Crystal & System & Theory & Remark & Lower bound on log10 of the ratio of uptake rates, Ru(0001) to SiOCH, at 150 °C & Upper bound for the uptake rate on Ru(0001) relative to that on SiOCH, as log10, at 150 °C \\
\hline
bare Ru(0001) versus methylated amorphous SiO$_{2}$ (a model of SiOCH), with 2.8 Si-CH$_{3}$ and 1.4 OH per nm² & initial uptake of (2,4-dimethylpentadienyl)(ethylcyclopentadienyl)ruthenium after the inhibitor acetic acid (100 Pa; a layer with a one-molecule gap in each cell wherever it stays, which leaves SiOCH with none), P$_{prec}$ = 10 Pa & transition-state theory on rev-vdW-DF2//r2SCAN+rVV10 (no better than guessing on published processes) & this method missed its lab check on sticking probabilities; first steps on ideal surfaces, not a film's selectivity; one patch of a glass that a learned potential made; the limits are for a further step that takes 1 s or no time; the slab may have a lower form; this approach missed its lab check on selectivity; uptake on Ru(0001) is rough; uptake on SiOCH may be too low & -8.2 & -6.7 \\